Calculated properties

CGeTi2 MAX phase by DFT (r2SCAN) → nearest-neighbour bond length d(Ti–C) 2.12 Å, nearest-neighbour bond length d(Ti–Ge) 2.73 Å
LiSiBO4 in I-4 by DFT (r2SCAN) → nearest-neighbour bond length d(B–O) 1.47 Å, nearest-neighbour bond length d(Si–O) 1.63 Å, nearest-neighbour bond length d(Li–O) 2.02 Å
monoclinic LuO8RbS2 in P2/c by DFT (r2SCAN) → nearest-neighbour bond length d(S–O) 1.45 Å, nearest-neighbour bond length d(Lu–O) 2.22 Å, nearest-neighbour bond length d(Rb–O) 2.97 Å
tetragonal As4SiSnZn2 in I-4 by DFT (r2SCAN) → nearest-neighbour bond length d(Si–As) 2.37 Å, nearest-neighbour bond length d(Zn–As) 2.45 Å, nearest-neighbour bond length d(Sn–As) 2.61 Å
tetragonal Bi2INdO4 in P4/mmm by DFT (r2SCAN) → nearest-neighbour bond length d(Bi–O) 2.25 Å, nearest-neighbour bond length d(Nd–O) 2.47 Å, nearest-neighbour bond length d(Bi–I) 3.67 Å
orthorhombic BLaS3 in Pna2_1 by DFT (r2SCAN) → nearest-neighbour bond length d(B–S) 1.80 Å, nearest-neighbour bond length d(La–S) 2.92 Å
Mg2SnSiP4 in I-4 by DFT (r2SCAN) → nearest-neighbour bond length d(Si–P) 2.26 Å, nearest-neighbour bond length d(Sn–P) 2.52 Å, nearest-neighbour bond length d(Mg–P) 2.53 Å
Al4As2O9 in Pbam by DFT (r2SCAN) → nearest-neighbour bond length d(Al–O) 1.71 Å, nearest-neighbour bond length d(As–O) 1.82 Å
trigonal F6MnSnZn in P-31c by r2SCAN+U → nearest-neighbour bond length d(Zn–F) 2.04 Å, nearest-neighbour bond length d(Mn–F) 2.12 Å, nearest-neighbour bond length d(Sn–F) 2.42 Å
tetragonal AlKTe2 in I4/mcm by r2SCAN+rVV10 → nearest-neighbour bond length d(Al–Te) 2.65 Å, minimum K–K interatomic distance 3.46 Å
monoclinic HgMg2Se3 in Cc by r2SCAN+rVV10 → nearest-neighbour bond length d(Mg–Se) 2.56 Å, nearest-neighbour bond length d(Hg–Se) 2.66 Å
orthorhombic BaMg2S3 in Immm by DFT (r2SCAN) → nearest-neighbour bond length d(Mg–S) 2.47 Å, nearest-neighbour bond length d(Ba–S) 3.31 Å